Sr2AgAu7 (P-4m2) by DFT (r2SCAN) -> reflectivity at 450 nm 40 %, reflectivity at 550 nm 53 %, reflectivity at 633 nm 53 %, reflectivity at 650 nm 55 %
Ca2HfTiP4 (P2/m) by DFT (r2SCAN) -> reflectivity at 450 nm 31 %, reflectivity at 550 nm 33 %, reflectivity at 633 nm 44 %, reflectivity at 650 nm 45 %
CuIr2Nb (I4/mmm, #139) by DFT (r2SCAN) -> reflectivity at 450 nm 56 %, reflectivity at 550 nm 53 %, reflectivity at 633 nm 52 %, reflectivity at 650 nm 54 %
Cu2Sc3Zn (P-3m1, #164) by DFT (r2SCAN) -> reflectivity at 450 nm 38 %, reflectivity at 550 nm 38 %, reflectivity at 633 nm 43 %, reflectivity at 650 nm 44 %